Formula; Space group; Case; Functional; Remark; Result
O-doped Pd(111) (one substitutional dopant, site 4.5 Å below the surface); -; oxygen relaxes away from the ideal site; rev-vdW-DF2; this method missed its lab check on pure metals; formation energy of substitutional O on the Pd site relative to H2O(g) − H2(g) and Pd(s) 3.35 eV
gaseous SF; -; name: sulfur monofluoride; ωB97M-V//ωB97X-D3(BJ); not checked against measurements; "IE_v 10.29 eV; VEA 2.05 eV; vertical detachment energy (VDE) of the anion 2.41 eV"
amorphous InGaZnO4 quenched at 270 K/ps; -; Zn atom (bonded to 4 O at 1.94 to 2.14 Å), non-defective cell, melt-quench realization 3; HSE06 on r²SCAN geometries; "such values missed their lab check; a learned potential made the glass"; C_Q (e²qQ/h) of ⁶⁷Zn 16.7 MHz
hafnium disilicide (HfSi2); Cmcm; off-center N on the Si site, 4c silicon site, first neighbor another silicon atom 2.39 Å away; RPBE + defect scattering theory; not checked against measurements; direction-averaged residual resistivity per atomic percent in the dilute limit 39.3 μΩ cm per at.%
amorphous In-Ga-Zn oxide (In:Ga:Zn = 2:3:1); -; "O atom (bonded to 2 In and 1 Ga; 2.82 Å from the defect) at an O vacancy (charge 0; the missing O was bonded to 1 In and 2 Ga; nearest metals Ga at 1.4 Å, Ga at 1.7 Å, In at 2.3 Å, Ga at 3.5 Å and Zn at 3.6 Å)"; r2SCAN; "not checked against measurements; a learned potential made the glass; with the core hole its sign may differ"; "initial-state O 1s core-level binding energy shift relative to the O average in the defect-free film 0.25 eV; initial-state O 1s core-level binding energy shift relative to the same atom in the defect-free structure 0.28 eV"
lead sulfide (PbS); Fm-3m; glide on (111) with slip vector 1/6[-1-12]; r2SCAN; "not checked against measurements; the crystal is soft or unstable, so it depends on the cell's height"; "γ_usf with in-plane atomic positions held fixed and relaxation along the plane normal 325 mJ/m²; fractional slip displacement at the energy maximum, relaxed only along the plane normal 0.78; ideal shear strength (atoms relaxed only normal to the slip plane) 2.96 GPa; generalized stacking fault energy (GSFE) at the end of the slip path, relaxed only normal to the fault plane 314 mJ/m²"
α-cristobalite SiO2(101) with 4.9 single silanols per nm²; -; "etch step (*O)2SiF2 + H2S(g) → (*O)SiF2(SH) + *OH (H2S breaking the Si-O back bond; once the site has reacted with 1 HF), 1.63 nm² cell"; r²SCAN+rVV10; -; "zero-point energy correction to the barrier relative to the adsorbed reactant -0.07 eV; zero-point energy correction to the TS energy with respect to the isolated reactants -0.01 eV; zero-point vibrational energy (ZPVE) correction to the pre-reaction adsorption energy 0.06 eV; ΔZPE_rxn (separated reactants → product) 0.13 eV"
iridium oxide (IrO2); P4_2/mnm; Ru diffusion via vacancies, substituting for Ir, as a complex with a vacant Ir site; optB86b-vdW on r²SCAN geometries; -; magnetic moment of the ruthenium atom in the minimum-energy configuration 0.23 μB
gaseous BMe2(OSiH3); -; name: dimethyl(siloxy)borane; binary-encounter-Bethe (BEB) theory on Hartree-Fock orbitals with an ωB97M-V threshold; not checked against measurements; "electron-impact total ionization cross section (TICS) at 100 eV 12.4 Å²; electron-impact total ionization cross section (TICS) at 200 eV 9.81 Å²; electron-impact total ionization cross section (TICS) at 500 eV 5.75 Å²; electron-impact total ionization cross section (TICS) at 1000 eV 3.48 Å²"
single Al adatom on a freestanding 1T-SnSe2 monolayer; -; -; rev-vdW-DF2; "depends on the cell's size; not checked against measurements"; formation energy for charge state q = 0, with μ_Al from face-centered cubic Al -0.96 eV
the aqueous cleavage of the B-O bond of [B(OH)3-OH]⁻ by H2O2 (keeping its O-O bond); -; 3 further explicit waters, etchant at 1 mol/L, dissociative path; LC-ωPBE-D3(BJ)/SMD//B3LYP-D4; "this method missed its lab check; the change with temperature is unreliable"; log10 of the Eyring rate constant per bond (s⁻¹) at 80 °C and 1 M etchant 2.9
wurtzite AlN alloyed with Mg and Si at 16.7% and 16.7% of the cation sites, respectively; -; zero external stress, random alloy modelled by one Al32Mg8Si8N48 SQS, no domain walls; r2SCAN; not checked against measurements; "piezoelectric stress constant e33 1.39 C/m2; piezoelectric stress constant e31 -0.56 C/m2; piezoelectric stress constant e15 -0.29 C/m2; e31,eff of a substrate-clamped thin film -0.97 C/m2"
amorphous In-Ga-Zn oxide (In:Ga:Zn = 4:1:1); -; "In atom (bonded to 5 O; 3.68 Å from the defect) at an O vacancy (charge 0; the missing O was bonded to 3 In and 1 Zn; nearest metals Zn at 1.9 Å, In at 2.0 Å, In at 2.1 Å, In at 2.3 Å and In at 3.7 Å)"; LAK on r²SCAN geometries; "such values missed their lab check, which had only other elements; a learned potential made the glass; it may ionize in a larger cell"; C_Q(¹¹⁵In) -206 MHz
the gas-phase ion-pair formation e⁻ + AlF3(C2H4) → AlF3⁻ + C2H4⁺ + e⁻; -; -; PBE0-D3(BJ)//ωB97X-D3(BJ); not checked against measurements; thermochemical threshold at 0 K 9.88 eV
amorphous HfO2 with 6.7 OH/nm²; -; "reaction O-H* + HfCl4 → O-HfCl3* + HCl at a full inhibitor layer of ethanol (bound by EtOH + OH* → C2H5O* + H2O; 5.9 per nm²), A = 1.19 nm², P = 10 Pa"; transition-state theory on HSE06-D3(BJ)//r²SCAN+rVV10; "not checked against measurements; one patch of a glass that a learned potential made; with estimated vibrations"; "log10 of the net rate per site in s⁻¹ at 150 °C, ignoring competing reactions -10.6; log10 of the net rate per site in s⁻¹ at 250 °C, ignoring competing reactions -8.8; log10 of the net rate per site in s⁻¹ at 350 °C, ignoring competing reactions -7.6"
LaF3 surface with (0001) orientation; -; ligand transfer F* + In(CH3)3 → CH3* + InF(CH3)2, which hands CH3 to a top La atom (originally bonded to 9 F), A = 1.33 nm² per surface cell; RPBE//r²SCAN+rVV10; "r2SCAN+rVV10 missed its lab check on barriers; a higher saddle may lie on the way; no saddle was found"; overall activation barrier including product desorption (maximum energy increase from any state to a subsequent one) 1.74 eV